- LaNi₂Sn in R3̄m: optB88-vdW electronic DOS in a window of about ±0.2 eV centered on the Fermi energy 0.814 states/eV per atom, average Fermi velocity 3.712 10⁵ m/s
- ScTiO in P4/nmm: rVV10 electronic DOS in a window of about ±0.2 eV centered on the Fermi energy 0.805 states/eV per atom, modulus of rigidity (Hill average) 76.42 GPa, aggregate Young's modulus Y (VRH) 195.4 GPa, C11 232.8 GPa, C12 96.09 GPa, C13 116.9 GPa
- ScV₂N₂ in Immm: GGA-PBEsol electronic DOS in a window of about ±0.2 eV centered on the Fermi energy 0.508 states/eV per atom, modulus of rigidity (Hill average) 130.6 GPa, aggregate Young's modulus Y (VRH) 323.4 GPa, intraband plasma frequency ω_p (isotropic average) 4.085 eV, direction-averaged resistivity scaling figure of merit (ρ_0λ) 12.09 10⁻¹⁶ Ω m², Poisson's ratio from the Hill-averaged bulk and shear moduli 0.238
- ScIrRhGa in F4̄3m: BEEF-vdW electronic DOS in a window of about ±0.2 eV centered on the Fermi energy 0.204 states/eV per atom, average Fermi velocity 4.210 10⁵ m/s, modulus of rigidity (Hill average) 72.31 GPa, aggregate Young's modulus Y (VRH) 190.2 GPa, C11 241.2 GPa, C12 136.1 GPa
- LaRu₂SiAs in I4mm, (001) plane strained biaxially by -1%: HISS electronic DOS in a window of about ±0.2 eV centered on the Fermi energy 0.319 states/eV per atom, strain energy 3.995 meV per atom, mean in-plane normal stress in the tension-positive convention -3.590 GPa
- MgGdPtGe2 in I-4m2: r²SCAN electronic DOS in a window of about ±0.2 eV centered on the Fermi energy 0.219 states/eV per atom, spin polarisation in the vicinity of the Fermi level -16.74 %, maximum local spin moment 7.124 μB
- ScZnGa₅ in P4/mmm, using the YZnGa₅ cell parameters: GGA-PBEsol electronic DOS in a window of about ±0.2 eV centered on the Fermi energy 0.346 states/eV per atom
- ordered W₀.₇₅Mo₀.₂₅ in Cmcm: OFR2 electronic DOS in a window of about ±0.2 eV centered on the Fermi energy 0.452 states/eV per atom
- Pt5GaP in P4/mmm: GGA-PBEsol electronic DOS in a window of about ±0.2 eV centered on the Fermi energy 0.158 states/eV per atom
- Y₃GaO in Pm3̄m: optB86b-vdW electronic DOS in a window of about ±0.2 eV centered on the Fermi energy 0.543 states/eV per atom
- MnP-type vanadium monosulfide, (001) plane strained biaxially by -0.5%: vdW-DF2 electronic DOS in a window of about ±0.2 eV centered on the Fermi energy 0.894 states/eV per atom, strain energy 0.678 meV per atom, mean in-plane normal stress in the tension-positive convention -0.886 GPa
- ScZrSnN in P6₃mc: mBEEF electronic DOS in a window of about ±0.2 eV centered on the Fermi energy 0.380 states/eV per atom
- Ni3In in I4/mmm: GGA-PBEsol electronic DOS in a window of about ±0.2 eV centered on the Fermi energy 1.378 states/eV per atom, average Fermi velocity 1.866 10⁵ m/s, modulus of rigidity (Hill average) 57.39 GPa, aggregate Young's modulus Y (VRH) 155.6 GPa, C11 233.2 GPa, C12 136.1 GPa
- Ba₂RhPd in R3m, uniaxial strain ∥ [11̄00]: +1.5%: r2SCAN+rVV10 electronic DOS in a window of about ±0.2 eV centered on the Fermi energy 0.568 states/eV per atom, average Fermi velocity 2.964 10⁵ m/s, strain energy 1.238 meV per atom, σ_uniaxial (tensile > 0) 0.700 GPa
- Au7Co in Fm-3m: SCAN+rVV10 (remark: not the ground state) electronic DOS in a window of about ±0.2 eV centered on the Fermi energy 0.323 states/eV per atom, spin polarisation in the vicinity of the Fermi level -6.08 %, maximum local spin moment 2.019 μB
- SrAgGaN in P4/nmm, on the lattice of SrCuGaN: HSE (remark: doubtful) electronic DOS in a window of about ±0.2 eV centered on the Fermi energy 0.194 states/eV per atom